Simulation summary

At the DFT (PBE) level, orthorhombic CrCuKSe3 (#63) shows a net spin moment of 0.40 μB/atom.

According to DFT (PBE), tetragonal ZrGeAs (#129) has a ρ of 6.92 g/cm³, a decomposition energy (negative if stable) of 35 meV/atom, a cohesive energy Ec of 5.04 eV/atom and a density of states at the Fermi level of 0.34 per eV per atom.

At the r²SCAN+rVV10 level, ZrNiBeZn (F-43m) shows a ρ of 7.01 g/cm³, a decomposition energy (negative if stable) of 139 meV/atom, a cohesive energy Ec of 4.40 eV/atom and a density of states at the Fermi level of 0.21 per eV per atom.

At the r²SCAN+rVV10 level, Ca2FeRuB2 (P-4m2) shows a ρ of 3.81 g/cm³, a decomposition energy (negative if stable) of 55 meV/atom, a cohesive energy Ec of 5.01 eV/atom and a density of states at the Fermi level of 0.33 per eV per atom.

According to DFT (PBEsol), chalcopyrite GaCuTe2 has an atomic volume of 26.8 A^3/atom.

According to r²SCAN+U, CsRbCoO3 (Ama2) has a ρ of 4.27 g/cm³ and a decomposition energy (negative if stable) of 11 meV/atom.

According to HSE06 hybrid DFT, rhombohedral Ag3SCl (#146) has a calculated band gap of 1.68 eV.

According to r²SCAN+U, Mn3Si2F6 (R-3m) has a ρ of 3.35 g/cm³ and a decomposition energy (negative if stable) of 336 meV/atom.

At the HSE06 hybrid DFT level, monoclinic SbBO3 (#14) shows a calculated Eg (direct) of 5.02 eV.

At the HSE06 hybrid DFT level, tetragonal MgPb2F6 (#139) shows a net spin moment of 0.00 μB/atom.

At the r2SCAN meta-GGA level, tetragonal Cd2AgPd3Mg2 (#123) shows a ρ of 8.68 g/cm³, a decomposition energy (negative if stable) of 1 meV/atom, a cohesive energy Ec of 3.08 eV/atom and a density of states at the Fermi level of 0.34 per eV per atom.

According to r2SCAN meta-GGA, LuCu5S4 (P21/m) has a heat of formation of -0.70 eV/atom.

At the r2SCAN meta-GGA level, rhombohedral MoGa3O6 (#148) shows a calculated Eg (direct) of 1.89 eV.

According to HSE06 hybrid DFT, tetragonal LuLiO2 (#141) has a calculated Eg (direct) of 6.04 eV.

According to r2SCAN meta-GGA, tetragonal AlMnSi (#107) has a ρ of 5.13 g/cm³ and a cohesive energy Ec of 4.12 eV/atom.

At the HSE06 hybrid DFT level, NaTl2RhF6 (Fm-3m) shows a calculated band gap of 3.99 eV.